First-principles data

Within PBEsol, FeNi3S4 (P-43m) (+1% biaxial strain in the (001) plane) is found to have a crystallographic density Dx of 4.608 g/cc, a mean nearest-neighbour (NN) spacing of 2.162 angstrom, a d_min(Fe–first shell) of 2.152 angstrom, a distance from iron to the furthest atom in its first coordination sphere of 2.152 angstrom and an out-of-plane strain ε⊥ for the (001) orientation of -0.511 %. Within r2SCAN, SiAs2O7 (P6_3/m) is found to have a crystallographic density Dx of 3.738 g/cc, a mean nearest-neighbour (NN) spacing of 1.691 angstrom, a length of lattice vector a of 4.851 angstrom, a unit cell dimension c of 12.64 angstrom and a mean distance between the arsenic site and the 4 closest atoms of 1.686 angstrom. Pd3Ag2Sb (Cmmm) was studied in r2SCAN, where its crystallographic density Dx equals 10.82 g/cc, its mean nearest-neighbour (NN) spacing equals 2.752 angstrom, its length of lattice vector a equals 4.352 angstrom, its length of lattice vector b equals 12.90 angstrom, its unit cell dimension c equals 3.590 angstrom and its mean distance between the antimony site and the 12 closest atoms equals 2.890 angstrom. Hf3NbC2Si2 (P-3m1) (P-3m1 order with 0% unlike pairs) was studied in r2SCAN, where its crystallographic density Dx equals 9.788 g/cc, its mean nearest-neighbour (NN) spacing equals 2.376 angstrom, its length of lattice vector a equals 3.248 angstrom and its unit cell dimension c equals 26.31 angstrom. Y5ScAl2O2 (Amm2) was studied in PBEsol, where its crystallographic density Dx equals 4.726 g/cc, its mean nearest-neighbour (NN) spacing equals 2.483 angstrom, its length of lattice vector a equals 9.249 angstrom, its length of lattice vector b equals 3.546 angstrom, its unit cell dimension c equals 12.33 angstrom and its mean distance between the aluminum site and the 8 closest atoms equals 3.048 angstrom. Within r2SCAN, Sc2AgCu2 (I4/mmm) is found to have a crystallographic density Dx of 6.383 g/cc, a mean nearest-neighbour (NN) spacing of 2.712 angstrom and a mean distance between the silver site and the 14 closest atoms of 3.095 angstrom. Within r2SCAN, Al7NAs6 (R3m) is found to have a crystallographic density Dx of 3.688 g/cc, a mean nearest-neighbour (NN) spacing of 2.331 angstrom, a length of lattice vector a of 3.902 angstrom, a unit cell dimension c of 66.84 angstrom and an avg. 1NN shell distance (Al site) of 2.387 angstrom. Within r2SCAN, Cr6In6P2N (C2/m) is found to have a crystallographic density Dx of 6.472 g/cc, a mean nearest-neighbour (NN) spacing of 2.414 angstrom, a length of lattice vector a of 5.768 angstrom, a length of lattice vector b of 10.01 angstrom, a unit cell dimension c of 9.770 angstrom and a β angle of the conventional unit cell of 101.5 degrees. AuLi8 (I4/mmm) was studied in r2SCAN, where its crystallographic density Dx equals 2.639 g/cc, its mean nearest-neighbour (NN) spacing equals 2.770 angstrom, its length of lattice vector a equals 8.839 angstrom, its unit cell dimension c equals 4.066 angstrom and its mean distance between the lithium site and the 12 closest atoms equals 2.941 angstrom. When LaNiO3 (rhombohedral, R-3c) is measured, the density is 7.219 g/cm³. Within r2SCAN, cubic LaNiO3 is found to have a crystallographic density Dx of 7.399 g/cc, a mean nearest-neighbour (NN) spacing of 2.060 angstrom, a length of lattice vector a of 3.806 angstrom and a shortest Ni nearest-neighbor distance of 1.903 angstrom. Within PBEsol, Pd9AuSn2 (P-3m1) is found to have a crystallographic density Dx of 12.37 g/cc, a mean nearest-neighbour (NN) spacing of 2.694 angstrom, a length of lattice vector a of 4.449 angstrom, a unit cell dimension c of 10.90 angstrom and an avg. 1NN shell distance (Pd site) of 2.829 angstrom. Within PBEsol, CeNiCd (P-62m) is found to have a crystallographic density Dx of 8.736 g/cc, a mean nearest-neighbour (NN) spacing of 2.767 angstrom, a length of lattice vector a of 7.290 angstrom, a unit cell dimension c of 3.857 angstrom and a mean distance between the nickel site and the 9 closest atoms of 2.842 angstrom. Within r2SCAN, Hf5TaSiC3 (P3m1) is found to have a crystallographic density Dx of 11.87 g/cc, a mean nearest-neighbour (NN) spacing of 2.334 angstrom, a length of lattice vector a of 3.223 angstrom, a unit cell dimension c of 17.68 angstrom and an avg. 1NN shell distance (Hf site) of 2.586 angstrom. Mg3VIr4 (R-3m) was studied in r2SCAN, where its crystallographic density Dx equals 12.92 g/cc, its mean nearest-neighbour (NN) spacing equals 2.595 angstrom, its length of lattice vector a equals 4.336 angstrom and its mean distance between the iridium site and the 14 closest atoms equals 2.829 angstrom. Within HSE06, RbAlS2 (P4_2/m) is found to have a crystallographic density Dx of 1.872 g/cc, a mean nearest-neighbour (NN) spacing of 2.532 angstrom, a length of lattice vector a of 7.405 angstrom, a unit cell dimension c of 5.713 angstrom and a shortest Al nearest-neighbor distance of 2.252 angstrom. ZnSb4Te7 (P-3m1) was studied in r2SCAN+rVV10, where its crystallographic density Dx equals 6.406 g/cc, its mean nearest-neighbour (NN) spacing equals 2.982 angstrom, its length of lattice vector a equals 4.263 angstrom, its unit cell dimension c equals 23.81 angstrom and its mean distance between the zinc site and the 6 closest atoms equals 2.892 angstrom.